Calculated properties

According to G0W0@ωB97X-D3(BJ)//ωB97X-D3(BJ), gaseous Ga(OAc)2 (name: bis(acetato)gallium) (remark: not checked against measurements) has an electron binding energy of occupied level 19, numbered downward from the highest with degenerate levels taken together of 26.5 eV, an electron binding energy of occupied level 20, numbered downward from the highest with degenerate levels taken together of 30.5 eV and an electron binding energy of occupied level 21, numbered downward from the highest with degenerate levels taken together of 33.6 eV. At the G0W0@ωB97X-D3(BJ)//ωB97X-D3(BJ) level, gaseous PtCl2(tmeda) (name: dichloro(tetramethylethylenediamine)platinum) (remark: not checked against measurements) shows an electron binding energy of occupied level 19, numbered downward from the highest with degenerate levels taken together of 17.9 eV, an electron binding energy of occupied level 20, numbered downward from the highest with degenerate levels taken together of 20.3 eV, an electron binding energy of occupied level 21, numbered downward from the highest with degenerate levels taken together of 21.4 eV, an electron binding energy of occupied level 22, numbered downward from the highest with degenerate levels taken together of 22.5 eV, an electron binding energy of occupied level 23, numbered downward from the highest with degenerate levels taken together of 22.5 eV and an electron binding energy of occupied level 24, numbered downward from the highest with degenerate levels taken together of 22.8 eV. According to G0W0@ωB97X-D3(BJ)//ωB97X-D3(BJ), gaseous Rh(OAc) (name: (acetato)rhodium) (remark: not checked against measurements) has an electron binding energy of occupied level 19, numbered downward from the highest with degenerate levels taken together of 32.4 eV. At the G0W0@ωB97X-D3(BJ)//ωB97X-D3(BJ) level, gaseous Ni(OH)(Me-amd) (name: (N,N'-dimethylacetamidinato)(hydroxo)nickel) (remark: not checked against measurements) shows an electron binding energy of occupied level 19, numbered downward from the highest with degenerate levels taken together of 14.2 eV, an electron binding energy of occupied level 20, numbered downward from the highest with degenerate levels taken together of 14.2 eV, an electron binding energy of occupied level 21, numbered downward from the highest with degenerate levels taken together of 14.5 eV, an electron binding energy of occupied level 22, numbered downward from the highest with degenerate levels taken together of 14.5 eV, an electron binding energy of occupied level 23, numbered downward from the highest with degenerate levels taken together of 14.8 eV and an electron binding energy of occupied level 24, numbered downward from the highest with degenerate levels taken together of 14.9 eV. At the G0W0@ωB97X-D3(BJ)//ωB97X-D3(BJ) level, gaseous AlMe(dmae) (name: (2-dimethylaminoethoxo)(methyl)aluminium) (remark: not checked against measurements) shows an electron binding energy of occupied level 19, numbered downward from the highest with degenerate levels taken together of 19.8 eV, an electron binding energy of occupied level 20, numbered downward from the highest with degenerate levels taken together of 21.2 eV, an electron binding energy of occupied level 21, numbered downward from the highest with degenerate levels taken together of 21.6 eV, an electron binding energy of occupied level 22, numbered downward from the highest with degenerate levels taken together of 23.9 eV, an electron binding energy of occupied level 23, numbered downward from the highest with degenerate levels taken together of 24.2 eV and an electron binding energy of occupied level 24, numbered downward from the highest with degenerate levels taken together of 29.3 eV. According to G0W0@ωB97X-D3(BJ)//ωB97X-D3(BJ), gaseous Mo(NtBu)Me (name: (tert-butylimido)(methyl)molybdenum) (remark: not checked against measurements) has an electron binding energy of occupied level 19, numbered downward from the highest with degenerate levels taken together of 22.3 eV, an electron binding energy of occupied level 20, numbered downward from the highest with degenerate levels taken together of 22.7 eV and an electron binding energy of occupied level 21, numbered downward from the highest with degenerate levels taken together of 26.6 eV. According to G0W0@ωB97X-D3(BJ)//ωB97X-D3(BJ), gaseous Ir(MeCp)(C4H6) (name: (butadiene)(methylcyclopentadienyl)iridium) (remark: not checked against measurements) has an electron binding energy of occupied level 19, numbered downward from the highest with degenerate levels taken together of 21.6 eV, an electron binding energy of occupied level 20, numbered downward from the highest with degenerate levels taken together of 22.5 eV, an electron binding energy of occupied level 21, numbered downward from the highest with degenerate levels taken together of 24.0 eV, an electron binding energy of occupied level 22, numbered downward from the highest with degenerate levels taken together of 25.4 eV and an electron binding energy of occupied level 23, numbered downward from the highest with degenerate levels taken together of 27.3 eV. At the G0W0@ωB97X-D3(BJ)//ωB97X-D3(BJ) level, gaseous Co(CO)(NO)(PF3) (name: carbonyl(nitrosyl)(trifluorophosphine)cobalt) (remark: not checked against measurements; spin-contaminated) shows an electron binding energy of occupied level 19, numbered downward from the highest with degenerate levels taken together of 17.7 eV, an electron binding energy of occupied level 20, numbered downward from the highest with degenerate levels taken together of 18.9 eV, an electron binding energy of occupied level 21, numbered downward from the highest with degenerate levels taken together of 19.6 eV, an electron binding energy of occupied level 22, numbered downward from the highest with degenerate levels taken together of 19.7 eV, an electron binding energy of occupied level 23, numbered downward from the highest with degenerate levels taken together of 20.7 eV and an electron binding energy of occupied level 24, numbered downward from the highest with degenerate levels taken together of 22.5 eV. At the G0W0@ωB97X-D3(BJ)//ωB97X-D3(BJ) level, gaseous Co(C2Me2)(CO)(NO) (name: (2-butyne)(carbonyl)(nitrosyl)cobalt) (remark: not checked against measurements; spin-contaminated) shows an electron binding energy of occupied level 19, numbered downward from the highest with degenerate levels taken together of 15.1 eV, an electron binding energy of occupied level 20, numbered downward from the highest with degenerate levels taken together of 15.5 eV, an electron binding energy of occupied level 21, numbered downward from the highest with degenerate levels taken together of 15.7 eV, an electron binding energy of occupied level 22, numbered downward from the highest with degenerate levels taken together of 15.9 eV, an electron binding energy of occupied level 23, numbered downward from the highest with degenerate levels taken together of 16.4 eV and an electron binding energy of occupied level 24, numbered downward from the highest with degenerate levels taken together of 16.4 eV. At the G0W0@ωB97X-D3(BJ)//ωB97X-D3(BJ) level, gaseous InMePh (name: methyl(phenyl)indium) (remark: not checked against measurements) shows an electron binding energy of occupied level 19, numbered downward from the highest with degenerate levels taken together of 23.1 eV, an electron binding energy of occupied level 20, numbered downward from the highest with degenerate levels taken together of 23.4 eV, an electron binding energy of occupied level 21, numbered downward from the highest with degenerate levels taken together of 23.8 eV, an electron binding energy of occupied level 22, numbered downward from the highest with degenerate levels taken together of 23.9 eV and an electron binding energy of occupied level 23, numbered downward from the highest with degenerate levels taken together of 26.0 eV. At the G0W0@ωB97X-D3(BJ)//ωB97X-D3(BJ) level, gaseous PdF(acac) (name: (acetylacetonato)fluoropalladium) (remark: not checked against measurements) shows an electron binding energy of occupied level 19, numbered downward from the highest with degenerate levels taken together of 17.4 eV, an electron binding energy of occupied level 20, numbered downward from the highest with degenerate levels taken together of 18.5 eV, an electron binding energy of occupied level 21, numbered downward from the highest with degenerate levels taken together of 20.0 eV, an electron binding energy of occupied level 22, numbered downward from the highest with degenerate levels taken together of 23.2 eV, an electron binding energy of occupied level 23, numbered downward from the highest with degenerate levels taken together of 24.5 eV and an electron binding energy of occupied level 24, numbered downward from the highest with degenerate levels taken together of 25.3 eV. According to G0W0@ωB97X-D3(BJ)//ωB97X-D3(BJ), gaseous nOctSH (name: 1-octanethiol) (remark: not checked against measurements) has an electron binding energy of occupied level 19, numbered downward from the highest with degenerate levels taken together of 20.8 eV, an electron binding energy of occupied level 20, numbered downward from the highest with degenerate levels taken together of 22.0 eV, an electron binding energy of occupied level 21, numbered downward from the highest with degenerate levels taken together of 23.2 eV, an electron binding energy of occupied level 22, numbered downward from the highest with degenerate levels taken together of 24.4 eV and an electron binding energy of occupied level 23, numbered downward from the highest with degenerate levels taken together of 25.5 eV. According to G0W0@ωB97X-D3(BJ)//ωB97X-D3(BJ), gaseous Ir(acac)2 (name: bis(acetylacetonato)iridium) (remark: not checked against measurements) has an electron binding energy of occupied level 19, numbered downward from the highest with degenerate levels taken together of 14.3 eV, an electron binding energy of occupied level 20, numbered downward from the highest with degenerate levels taken together of 14.4 eV, an electron binding energy of occupied level 21, numbered downward from the highest with degenerate levels taken together of 14.7 eV, an electron binding energy of occupied level 22, numbered downward from the highest with degenerate levels taken together of 15.0 eV, an electron binding energy of occupied level 23, numbered downward from the highest with degenerate levels taken together of 15.2 eV and an electron binding energy of occupied level 24, numbered downward from the highest with degenerate levels taken together of 16.2 eV. According to G0W0@ωB97X-D3(BJ)//ωB97X-D3(BJ), gaseous FeCl2(CO) (name: carbonyldichloroiron) (remark: not checked against measurements) has an electron binding energy of occupied level 19, numbered downward from the highest with degenerate levels taken together of 37.5 eV. According to G0W0@ωB97X-D3(BJ)//ωB97X-D3(BJ), gaseous MnCp(CO)(OH2) (name: aqua(carbonyl)(cyclopentadienyl)manganese) (remark: not checked against measurements; a ground state's spin is unsure) has an electron binding energy of occupied level 19, numbered downward from the highest with degenerate levels taken together of 17.6 eV, an electron binding energy of occupied level 20, numbered downward from the highest with degenerate levels taken together of 17.7 eV, an electron binding energy of occupied level 21, numbered downward from the highest with degenerate levels taken together of 17.9 eV, an electron binding energy of occupied level 22, numbered downward from the highest with degenerate levels taken together of 20.1 eV, an electron binding energy of occupied level 23, numbered downward from the highest with degenerate levels taken together of 22.1 eV and an electron binding energy of occupied level 24, numbered downward from the highest with degenerate levels taken together of 26.6 eV. According to G0W0@ωB97X-D3(BJ)//ωB97X-D3(BJ), gaseous Co(CO)2(NO)(PH3) (name: dicarbonyl(nitrosyl)(phosphine)cobalt) (remark: not checked against measurements; spin-contaminated) has an electron binding energy of occupied level 19, numbered downward from the highest with degenerate levels taken together of 18.9 eV, an electron binding energy of occupied level 20, numbered downward from the highest with degenerate levels taken together of 19.1 eV, an electron binding energy of occupied level 21, numbered downward from the highest with degenerate levels taken together of 20.5 eV, an electron binding energy of occupied level 22, numbered downward from the highest with degenerate levels taken together of 21.8 eV, an electron binding energy of occupied level 23, numbered downward from the highest with degenerate levels taken together of 21.9 eV and an electron binding energy of occupied level 24, numbered downward from the highest with degenerate levels taken together of 22.1 eV. According to G0W0@ωB97X-D3(BJ)//ωB97X-D3(BJ), gaseous Ga(C5Me5)Me (name: methyl(pentamethylcyclopentadienyl)gallium) (remark: not checked against measurements) has an electron binding energy of occupied level 19, numbered downward from the highest with degenerate levels taken together of 19.8 eV, an electron binding energy of occupied level 20, numbered downward from the highest with degenerate levels taken together of 21.3 eV, an electron binding energy of occupied level 21, numbered downward from the highest with degenerate levels taken together of 21.6 eV, an electron binding energy of occupied level 22, numbered downward from the highest with degenerate levels taken together of 22.5 eV, an electron binding energy of occupied level 23, numbered downward from the highest with degenerate levels taken together of 22.9 eV and an electron binding energy of occupied level 24, numbered downward from the highest with degenerate levels taken together of 24.4 eV. At the G0W0@ωB97X-D3(BJ)//ωB97X-D3(BJ) level, gaseous CrO2(OEt)2 (name: diethoxodioxochromium) (remark: not checked against measurements) shows an electron binding energy of occupied level 19, numbered downward from the highest with degenerate levels taken together of 24.4 eV, an electron binding energy of occupied level 20, numbered downward from the highest with degenerate levels taken together of 28.6 eV and an electron binding energy of occupied level 21, numbered downward from the highest with degenerate levels taken together of 30.9 eV. According to G0W0@ωB97X-D3(BJ)//ωB97X-D3(BJ), gaseous SiH(NEt2)2 (name: bis(diethylamido)hydridosilicon) (remark: not checked against measurements) has an electron binding energy of occupied level 19, numbered downward from the highest with degenerate levels taken together of 16.5 eV, an electron binding energy of occupied level 20, numbered downward from the highest with degenerate levels taken together of 17.4 eV, an electron binding energy of occupied level 21, numbered downward from the highest with degenerate levels taken together of 18.9 eV, an electron binding energy of occupied level 22, numbered downward from the highest with degenerate levels taken together of 19.4 eV, an electron binding energy of occupied level 23, numbered downward from the highest with degenerate levels taken together of 20.8 eV and an electron binding energy of occupied level 24, numbered downward from the highest with degenerate levels taken together of 23.0 eV. At the G0W0@ωB97X-D3(BJ)//ωB97X-D3(BJ) level, gaseous CoCp(SMe2) (name: (cyclopentadienyl)(dimethyl sulfide)cobalt) (remark: not checked against measurements) shows an electron binding energy of occupied level 19, numbered downward from the highest with degenerate levels taken together of 14.9 eV, an electron binding energy of occupied level 20, numbered downward from the highest with degenerate levels taken together of 15.2 eV, an electron binding energy of occupied level 21, numbered downward from the highest with degenerate levels taken together of 15.9 eV, an electron binding energy of occupied level 22, numbered downward from the highest with degenerate levels taken together of 16.7 eV, an electron binding energy of occupied level 23, numbered downward from the highest with degenerate levels taken together of 17.2 eV and an electron binding energy of occupied level 24, numbered downward from the highest with degenerate levels taken together of 20.3 eV. At the G0W0@ωB97X-D3(BJ)//ωB97X-D3(BJ) level, gaseous GaCl(NEt2) (name: chloro(diethylamido)gallium) (remark: not checked against measurements) shows an electron binding energy of occupied level 19, numbered downward from the highest with degenerate levels taken together of 24.2 eV, an electron binding energy of occupied level 20, numbered downward from the highest with degenerate levels taken together of 24.4 eV, an electron binding energy of occupied level 21, numbered downward from the highest with degenerate levels taken together of 24.5 eV, an electron binding energy of occupied level 22, numbered downward from the highest with degenerate levels taken together of 24.5 eV, an electron binding energy of occupied level 23, numbered downward from the highest with degenerate levels taken together of 26.4 eV and an electron binding energy of occupied level 24, numbered downward from the highest with degenerate levels taken together of 26.4 eV. According to G0W0@ωB97X-D3(BJ)//ωB97X-D3(BJ), gaseous Fe(CO)4(NMe3) (name: tetracarbonyl(trimethylamine)iron) (remark: not checked against measurements) has an electron binding energy of occupied level 19, numbered downward from the highest with degenerate levels taken together of 34.1 eV. At the G0W0@ωB97X-D3(BJ)//ωB97X-D3(BJ) level, gaseous Si(NHtBu)2 (name: bis(tert-butylamido)silicon) (remark: not checked against measurements) shows an electron binding energy of occupied level 19, numbered downward from the highest with degenerate levels taken together of 22.3 eV, an electron binding energy of occupied level 20, numbered downward from the highest with degenerate levels taken together of 23.9 eV, an electron binding energy of occupied level 21, numbered downward from the highest with degenerate levels taken together of 24.4 eV, an electron binding energy of occupied level 22, numbered downward from the highest with degenerate levels taken together of 27.2 eV and an electron binding energy of occupied level 23, numbered downward from the highest with degenerate levels taken together of 27.6 eV. According to G0W0@ωB97X-D3(BJ)//ωB97X-D3(BJ), gaseous Sn(dmamp) (name: (1-dimethylamino-2-methyl-2-propoxo)tin) (remark: not checked against measurements) has an electron binding energy of occupied level 19, numbered downward from the highest with degenerate levels taken together of 17.1 eV, an electron binding energy of occupied level 20, numbered downward from the highest with degenerate levels taken together of 18.1 eV, an electron binding energy of occupied level 21, numbered downward from the highest with degenerate levels taken together of 20.5 eV, an electron binding energy of occupied level 22, numbered downward from the highest with degenerate levels taken together of 22.2 eV, an electron binding energy of occupied level 23, numbered downward from the highest with degenerate levels taken together of 23.0 eV and an electron binding energy of occupied level 24, numbered downward from the highest with degenerate levels taken together of 23.7 eV. At the G0W0@ωB97X-D3(BJ)//ωB97X-D3(BJ) level, gaseous RhCp(CO)(thf) (name: carbonyl(cyclopentadienyl)(tetrahydrofuran)rhodium) (remark: not checked against measurements) shows an electron binding energy of occupied level 19, numbered downward from the highest with degenerate levels taken together of 17.6 eV, an electron binding energy of occupied level 20, numbered downward from the highest with degenerate levels taken together of 17.6 eV, an electron binding energy of occupied level 21, numbered downward from the highest with degenerate levels taken together of 17.7 eV, an electron binding energy of occupied level 22, numbered downward from the highest with degenerate levels taken together of 20.2 eV, an electron binding energy of occupied level 23, numbered downward from the highest with degenerate levels taken together of 20.6 eV and an electron binding energy of occupied level 24, numbered downward from the highest with degenerate levels taken together of 22.1 eV.